DFT (r2SCAN) predicts that tetragonal La4CuGa3 (P4/mmm, no. 123) has a mean Bader charge (La) of 1.19 e, a mean Bader charge (Cu) of -1.12 e and a mean Bader charge (Ga) of -1.22 e.
r2SCAN+rVV10 gives orthorhombic NaBa3O2 (Cmcm, no. 63) a mean Bader charge (Na) of -0.81 e, a mean Bader charge (Ba) of 1.23 e and a mean Bader charge (O) of -1.44 e.
r2SCAN+rVV10 predicts that triclinic CuC3N7H4 (P-1, no. 2) has a mean Bader charge (Cu) of 1.10 e, a mean Bader charge (C) of 0.36 e, a mean Bader charge (N) of -0.36 e and a mean Bader charge (H) of 0.09 e.
DFT (r2SCAN) gives trigonal KNaRhF6 (P312, no. 149) a mean Bader charge (K) of 0.92 e, a mean Bader charge (Na) of 0.91 e, a mean Bader charge (Rh) of 2.02 e and a mean Bader charge (F) of -0.64 e.